{"formula": "Ni2 Sn1 Zr1", "sg": "Fm-3m, no. 225", "case": "r2SCAN-relaxed structure", "xc": "r2SCAN + spin-orbit coupling + Boltzmann transport with a constant mean free path", "remark": "not checked against measurements", "transverse orbital magnetoresistance Δρ/ρ (averaged over three axes, with field times mean free path at 100 T nm) [%]": 0.58, "transverse orbital magnetoresistance Δρ/ρ (averaged over three axes, with field times mean free path at 1000 T nm) [%]": 38, "longitudinal orbital magnetoresistance Δρ/ρ (averaged over three axes, with field times mean free path at 100 T nm) [%]": 0.12, "longitudinal orbital magnetoresistance Δρ/ρ (averaged over three axes, with field times mean free path at 1000 T nm) [%]": 2.6}
{"formula": "reaction HCl + Ga(OH)2(SbH2)(H2O) → GaCl(OH)2(H2O) + SbH3 in aqueous solution", "case": "solutes in molecular (undissociated) form, 1 M in pure water, implicit solvation only", "xc": "ωB97M-V/C-PCM//B3LYP-D4", "remark": "checked against only a few measurements", "Gibbs energy of reaction at 25 °C [kJ/mol]": -61.9}